With PBEsol + non-self-consistent spin-orbit coupling on rescaled r²SCAN geometries, we obtain for an isolated 1.45 nm thick (010) slab of PtSi (Pnma, orthorhombic) (conduction along [001] at 300 K, 8 atomic planes thick) (remark: not checked against measurements) a conductance per unit width in the ballistic limit of 6.02 G₀/nm, a ballistic Landauer conductance per cross-sectional area G/A of 0.324 ×10¹⁵ S/m², a ballistic conductance per unit area relative to bulk of 0.832 and a σ/σ_bulk (same constant τ) of 0.465. Calculations on an isolated 0.94 nm thick (112) slab of Al₃Hf (I4/mmm, tetragonal) (TiAl3-type structure, 4 atomic layers, 300 K, conduction along [111̄]) with r²SCAN (remark: not checked against measurements) yield a conductance per unit width in the ballistic limit of 4.94 G₀/nm, a ballistic Landauer conductance per cross-sectional area G/A of 0.408 ×10¹⁵ S/m², a ballistic conductance per unit area relative to bulk of 0.841 and a σ/σ_bulk (same constant τ) of 0.499. Calculations on a free-standing 0.75 nm thick (101) film of CuAl2 (I4/mcm) (12 atomic layers, both faces Al-terminated and cut 0.34 Å above the next Cu layer, with 4.3 Cl atoms/nm² adsorbed in an ordered layer on the top face, 300 K, current along [010]) with r²SCAN (remark: not checked against measurements) yield a conductance per unit width in the ballistic limit of 6.36 G₀/nm, a ballistic Landauer conductance per cross-sectional area G/A of 0.658 ×10¹⁵ S/m², a ballistic conductance per unit area relative to bulk of 0.709, a σ/σ_bulk (same constant τ) of 0.364 and a ballistic conductance relative to the clean film along the same crystal direction of 0.980. Calculations on a free-standing 0.39 nm thick (001) film of W2N (I41/amd) (6 atomic layers, both faces W-terminated and cut 0.14 Å above the next N layer, 300 K, current along the less conductive in-plane <100> axis) with PBEsol + non-self-consistent spin-orbit coupling on rescaled r²SCAN geometries (remark: not checked against measurements) yield a conductance per unit width in the ballistic limit of 1.76 G₀/nm, a ballistic Landauer conductance per cross-sectional area G/A of 0.348 ×10¹⁵ S/m², a ballistic conductance per unit area relative to bulk of 0.391 and a σ/σ_bulk (same constant τ) of 0.210.